Q: What does LAK on r²SCAN geometries give for an In atom (bonded to 5 O; 3.95 Å from the defect) at an O vacancy holding one H (charge -1; as H on metal; the missing O was bonded to 1 In, 1 Ga and 2 Zn; nearest metals Zn at 1.3 Å, Ga at 1.9 Å, Zn at 1.9 Å, In at 2.6 Å and Ga at 3.2 Å) in amorphous InGaZnO₄ cooled from the melt at 3 K/ps (remark: such values missed their lab check, which had only other elements; a learned potential made the glass; it may ionize in a larger cell; metals trap two of the electrons, and in HSE06 such forms are almost never as stable as charge +1; the sign means little, as η is near 1)?
A: The quadrupole coupling C_Q of ¹¹⁵In is 88 MHz.

Task: estimate the HSE06 on r²SCAN geometries result for an In atom (bonded to 5 O; to 6 O without the defect; 2.58 Å from the defect) at an O vacancy (charge 0; the missing O was bonded to 4 In; nearest metals In at 1.8 Å, In at 2.0 Å, In at 2.4 Å, In at 2.6 Å and In at 3.3 Å) in amorphous In-Ga-O with In:Ga = 3:1 (remark: such values missed their lab check, which had only other elements; a learned potential made the glass; it may ionize in a larger cell; the sign means little, as η is near 1).
Answer: quadrupole coupling C_Q of ¹¹⁵In -165 MHz

Task: estimate the r2SCAN meta-GGA result for an In atom (bonded to 6 O; 3.94 Å from the defect) at interstitial H (charge +1; as a hydroxyl; nearest metals Zn at 2.4 Å, Zn at 2.5 Å, In at 2.6 Å, Zn at 2.6 Å and Zn at 3.0 Å) in amorphous In-Zn-O with In:Zn = 2:1 (remark: such values missed their lab check, which had only other elements; a learned potential made the glass).
Answer: quadrupole coupling C_Q of ¹¹⁵In -232 MHz and field-gradient asymmetry η 0.31

Task: estimate the r2SCAN meta-GGA result for an In atom (bonded to 6 O at 2.11 to 2.29 Å) (the lower in coupling of 2 such) in amorphous In-Ga oxide (In:Ga = 1:2) (defect-free, quenched sample 5) (remark: such values missed their lab check, which had only other elements; a learned potential made the glass).
Answer: quadrupole coupling C_Q of ¹¹⁵In -133 MHz and field-gradient asymmetry η 0.47

Task: estimate the HSE06 on r²SCAN geometries result for an In atom (bonded to 5 O; to 6 O without the defect; 1.91 Å from the defect) at an O vacancy with one H 3.1 Å away (charge -1; as H on metal; the missing O was bonded to 4 In; the metals nearest to the vacant site are In at 1.7 Å, In at 1.9 Å, In at 2.2 Å, In at 3.1 Å and In at 3.7 Å) in a-InGaZnO (In:Ga:Zn = 10:1:1) (remark: such values missed their lab check, which had only other elements; a learned potential made the glass; it may ionize in a larger cell; metals trap two of the electrons, and in HSE06 such forms are almost never as stable as charge +1).
Answer: quadrupole coupling C_Q of ¹¹⁵In -259 MHz

Q: What does r2SCAN meta-GGA give for an In atom (bonded to 5 O; 3.11 Å from the defect) at an O vacancy holding one H (charge +1; as H on metal; the missing O was bonded to 3 In; nearest metals In at 2.1 Å, In at 2.2 Å, In at 2.3 Å, In at 3.1 Å and In at 3.2 Å) in amorphous In2O3 (remark: such values missed their lab check, which had only other elements; a learned potential made the glass)?
A: The quadrupole coupling C_Q of ¹¹⁵In is -273 MHz and the field-gradient asymmetry η is 0.68.

Q: What does r2SCAN meta-GGA give for an In atom (bonded to 5 O at 2.03 to 2.36 Å) in amorphous In-Ga-Zn oxide (In:Ga:Zn = 1:4:1) (defect-free, quenched sample 3) (remark: such values missed their lab check, which had only other elements; a learned potential made the glass)?
A: The quadrupole coupling C_Q of ¹¹⁵In is 96 MHz and the field-gradient asymmetry η is 0.39.

Q: What does LAK on r²SCAN geometries give for an In atom (bonded to 5 O; 3.79 Å from the defect) at interstitial H (charge -1; as H on metal; nearest metals Zn at 1.7 Å, In at 1.9 Å, Zn at 2.9 Å, Zn at 3.4 Å and Ga at 3.5 Å) in a-InGaZnO (In:Ga:Zn = 2:1:3) (remark: such values missed their lab check, which had only other elements; a learned potential made the glass; usually not the lowest form at this charge; includes a lasting rearrangement of the glass)?
A: The quadrupole coupling C_Q of ¹¹⁵In is -304 MHz.

Q: What does HSE06 on r²SCAN geometries give for an In atom (bonded to 6 O at 2.07 to 2.33 Å) in amorphous In-Zn oxide (In:Zn = 5:1) (defect-free, quenched sample 4) (remark: such values missed their lab check, which had only other elements; a learned potential made the glass)?
A: The quadrupole coupling C_Q of ¹¹⁵In is -187 MHz.

Q: What does HSE06 on r²SCAN geometries give for an In atom (bonded to 5 O; 3.28 Å from the defect) at an O vacancy (charge 0; the missing O was bonded to 3 In and 1 Ga; nearest metals Ga at 1.6 Å, In at 2.1 Å, In at 2.3 Å, In at 2.6 Å and In at 3.2 Å) in amorphous In-Ga-O with In:Ga = 1:1 (remark: such values missed their lab check, which had only other elements; a learned potential made the glass)?
A: The quadrupole coupling C_Q of ¹¹⁵In is 308 MHz.

Task: estimate the LAK on r²SCAN geometries result for an In atom (bonded to 6 O; 2.76 Å from the defect) at interstitial H (charge +1; as a hydroxyl; nearest metals Ga at 2.4 Å, Ga at 2.5 Å, Ga at 2.6 Å, In at 2.8 Å and Zn at 2.8 Å) in amorphous In-Ga-Zn oxide (In:Ga:Zn = 2:3:1) (remark: such values missed their lab check, which had only other elements; a learned potential made the glass).
Answer: quadrupole coupling C_Q of ¹¹⁵In -240 MHz

Task: estimate the HSE06 on r²SCAN geometries result for an In atom (bonded to 6 O at 2.08 to 2.52 Å) in amorphous In-Ga-O with In:Ga = 2:1 (quenched sample no. 4, free of defects) (remark: such values missed their lab check, which had only other elements; a learned potential made the glass).
Answer: quadrupole coupling C_Q of ¹¹⁵In 323 MHz

Q: What does LAK on r²SCAN geometries give for an In atom (bonded to 5 O; to 4 O without the defect; 2.66 Å from the defect) at interstitial H (charge +1; as a hydroxyl; nearest metals Zn at 2.4 Å, In at 2.7 Å, In at 2.7 Å, In at 2.8 Å and Zn at 2.9 Å) in amorphous In-Ga-Zn oxide (In:Ga:Zn = 2:1:2) (remark: such values missed their lab check, which had only other elements; a learned potential made the glass)?
A: The quadrupole coupling C_Q of ¹¹⁵In is 85 MHz.

Q: What does LAK on r²SCAN geometries give for an In atom (bonded to 5 O; 3.15 Å from the defect) at interstitial H (charge -1; as H on metal; nearest metals Ga at 1.6 Å, In at 2.8 Å, In at 3.1 Å, In at 3.3 Å and Ga at 3.3 Å) in a-InGaZnO (In:Ga:Zn = 4:1:1) (remark: such values missed their lab check, which had only other elements; a learned potential made the glass; usually not the lowest form at this charge; the sign means little, as η is near 1)?
A: The quadrupole coupling C_Q of ¹¹⁵In is -170 MHz.

Task: estimate the HSE06 on r²SCAN geometries result for an In atom (bonded to 5 O; 2.98 Å from the defect) at interstitial H (charge -1; as H on metal; nearest metals Zn at 1.6 Å, Zn at 1.7 Å, In at 3.0 Å, Zn at 3.0 Å and In at 3.1 Å) in amorphous In-Zn-O with In:Zn = 1:3 (remark: such values missed their lab check, which had only other elements; a learned potential made the glass; the structure isn't a minimum in HSE06; usually not the lowest form at this charge).
Answer: quadrupole coupling C_Q of ¹¹⁵In 229 MHz

Task: estimate the HSE06 on r²SCAN geometries result for an In atom (bonded to 5 O; 3.12 Å from the defect) at an O vacancy (charge +2; the missing O was bonded to 2 In, 1 Ga and 1 Zn; nearest metals Ga at 2.1 Å, In at 2.3 Å, Zn at 2.6 Å, In at 3.1 Å and Zn at 3.3 Å) in a-InGaZnO (In:Ga:Zn = 1:2:1) (remark: such values missed their lab check, which had only other elements; a learned potential made the glass).
Answer: quadrupole coupling C_Q of ¹¹⁵In -377 MHz

Q: What does LAK on r²SCAN geometries give for an In atom (bonded to 6 O; 3.94 Å from the defect) at an O vacancy holding one H (charge -1; as H on metal; the missing O was bonded to 4 Zn; nearest metals Zn at 1.8 Å, Zn at 1.9 Å, Zn at 2.1 Å, Zn at 2.1 Å and Ga at 3.5 Å) in a-InGaZnO (In:Ga:Zn = 5:1:6) (remark: such values missed their lab check, which had only other elements; a learned potential made the glass; it may ionize in a larger cell; metals trap two of the electrons, and in HSE06 such forms are almost never as stable as charge +1)?
A: The quadrupole coupling C_Q of ¹¹⁵In is 144 MHz.

Q: What does HSE06 on r²SCAN geometries give for an In atom (with a share of the trapped electrons; neighbours O at 2.23, 2.25, 2.28 and 2.30 Å; nearest metal Zn at 3.10 Å; 1.66 Å from the defect) at an O vacancy with one H 3.3 Å away (charge -1; as H on metal; the missing O was bonded to 3 In and 1 Zn; the metals nearest to the vacant site are In at 1.7 Å, In at 2.1 Å, In at 2.5 Å, In at 2.7 Å and Zn at 3.7 Å) in a-InGaZnO (In:Ga:Zn = 3:1:2) (remark: such values missed their lab check, which had only other elements; a learned potential made the glass; it may ionize in a larger cell; metals trap two of the electrons, and in HSE06 such forms are almost never as stable as charge +1; the sign means little, as η is near 1)?
A: The quadrupole coupling C_Q of ¹¹⁵In is 88 MHz and the field-gradient asymmetry η is 0.73.

Task: estimate the HSE06 on r²SCAN geometries result for an In atom (bonded to 4 O at 2.05 to 2.10 Å) in amorphous In-Zn-O with In:Zn = 1:2 (quenched sample no. 5, free of defects) (remark: such values missed their lab check, which had only other elements; a learned potential made the glass).
Answer: quadrupole coupling C_Q of ¹¹⁵In -223 MHz

Q: What does LAK on r²SCAN geometries give for an In atom (bonded to 5 O; 2.67 Å from the defect) at an O vacancy (charge +2; the missing O was bonded to 4 In; nearest metals In at 2.4 Å, In at 2.4 Å, In at 2.6 Å, In at 2.7 Å and Ga at 3.3 Å) in a-InGaZnO (In:Ga:Zn = 3:2:1) (remark: such values missed their lab check, which had only other elements; a learned potential made the glass; includes a lasting rearrangement of the glass)?
A: The quadrupole coupling C_Q of ¹¹⁵In is 177 MHz.

Task: estimate the LAK on r²SCAN geometries result for an In atom (bonded to 6 O; 2.82 Å from the defect) at interstitial H (charge +1; as a hydroxyl; nearest metals In at 2.7 Å, In at 2.8 Å, Zn at 2.9 Å, Zn at 2.9 Å and Ga at 3.1 Å) in a-InGaZnO (In:Ga:Zn = 1:1:2) (remark: such values missed their lab check, which had only other elements; a learned potential made the glass).
Answer: quadrupole coupling C_Q of ¹¹⁵In 222 MHz

Q: What does HSE06 on r²SCAN geometries give for an In atom (bonded to 6 O; 3.94 Å from the defect) at interstitial H (charge -1; as H on metal; nearest metals Zn at 1.6 Å, In at 2.3 Å, In at 2.6 Å, Zn at 3.7 Å and Ga at 3.7 Å) in a-InGaZnO (In:Ga:Zn = 3:1:1) (remark: such values missed their lab check, which had only other elements; a learned potential made the glass; usually not the lowest form at this charge; includes a lasting rearrangement of the glass)?
A: The quadrupole coupling C_Q of ¹¹⁵In is -119 MHz.

Q: What does LAK on r²SCAN geometries give for an In atom (bonded to 5 O; 3.57 Å from the defect) at an O vacancy holding one H (charge -1; as H on metal; the missing O was bonded to 3 In and 1 Zn; nearest metals In at 2.1 Å, Zn at 2.3 Å, In at 2.4 Å, In at 2.4 Å and In at 3.1 Å) in a-InGaZnO (In:Ga:Zn = 1:3:6) (remark: such values missed their lab check, which had only other elements; a learned potential made the glass; it may ionize in a larger cell; metals trap two of the electrons, and in HSE06 such forms are almost never as stable as charge +1)?
A: The quadrupole coupling C_Q of ¹¹⁵In is -143 MHz.